monoclinic CaMg2Cu2 (No. 12); r²SCAN; shear modulus μ 22 GPa; Young's modulus 57 GPa
Fe13Zn3 (Pm-3m); r²SCAN; shear modulus μ 70 GPa; Young's modulus 185 GPa
orthorhombic Ti2NbC3 (No. 62), (010) facet; r²SCAN; WF 3.91 eV
LiSbTeO6 (R3); HSE06; calculated bandgap energy 3.21 eV
Hf2GaSi (Amm2); r²SCAN; total magnetic moment per atom 0.00 μB per atom
tetragonal MgGa2GeN4 (No. 121); r2SCAN+rVV10; E_f -0.73 eV atom⁻¹
tetragonal Mn5SiB2 (No. 140); r²SCAN; atomic volume 10.1 Å³/atom
cubic Ga8BiAs7 (No. 216), (110) facet; r²SCAN; surface energy σ 0.61 J/m²
half-Heusler LiMgSb; r²SCAN; atomic volume 24.3 Å³/atom
orthorhombic LaPS3 (No. 33); r²SCAN; shear modulus μ 24 GPa; Young's modulus 62 GPa
orthorhombic Ti3Mo3B4 (No. 38); r2SCAN+DMFT at 600 K with a fixed double counting, paramagnetic; Eg (DMFT, paramagnetic) 0.0 eV; m*/m_band (DMFT) 1.10; electronic specific heat coefficient γ per formula unit from dynamical mean-field theory 8.6 mJ/(mol K²); DMFT instantaneous local magnetic moment 1.704 μ_B; DMFT local moment m_loc on long timescales 0.10 μ_B
cubic K2SiH6; HSE06; calculated minimum direct band gap 3.57 eV
hexagonal AsF5 (No. 194), (11-21) facet; r2SCAN+rVV10; surface energy σ 0.12 J/m²
cubic Hg3BeTe4 (No. 215), (100) facet; r2SCAN+rVV10; valence band maximum below the vacuum level 5.23 eV
chalcopyrite MgGeP2; r²SCAN; shear modulus μ 35 GPa; Young's modulus 90 GPa
O3-type NaCrO2, transition: Néel; HSE06 fit to orders; HSE06 Weiss constant from a fit to ordered spin states -152 K [experiment: Curie-Weiss temperature -290 K]